{"formula": "2H-aluminium nitride", "case": "W_Al, charge 0, spin 3/2, about Cs symmetry, nucleus: Al with 4 N at 1.88 to 1.90 Å, 3.2 Å from the atom with the most spin", "xc": "PBEsol on HSE06 geometries", "remark": "the ground state is unsure; the isotropic part lacks core polarization", "isotropic ²⁷Al hyperfine coupling a [MHz]": 8.74, "axial ²⁷Al hyperfine coupling b (A∥ = a + 2b) [MHz]": 0.43}
{"formula": "alpha-Al2O3", "sg": "R-3c", "case": "Y on Al's site next to Zr on Al's site, charge -1, spin 1, about C1 symmetry, nucleus: Al with 6 O at 1.74 to 2.04 Å, 3.31 Å from the atom with the most spin", "xc": "PBEsol on HSE06 geometries", "remark": "the isotropic part lacks core polarization", "isotropic ²⁷Al hyperfine coupling a [MHz]": 16.0, "axial ²⁷Al hyperfine coupling b (A∥ = a + 2b) [MHz]": 0.77}
{"formula": "4H-carborundum", "case": "Al_Si-F_C complex, 4H polytype, charge +1, spin 1/2, on the hexagonal site of Si and the quasi-cubic site of C, about Cs symmetry, nucleus: Al with 3 C at 1.93 to 1.95 Å and 1 F at 1.95 Å, part of the defect, 3.43 Å from the atom with the most spin", "xc": "PBEsol on HSE06 geometries", "remark": "this charge is never the stable one; the isotropic part lacks core polarization", "isotropic ²⁷Al hyperfine coupling a [MHz]": 10.3, "axial ²⁷Al hyperfine coupling b (A∥ = a + 2b) [MHz]": 3.52}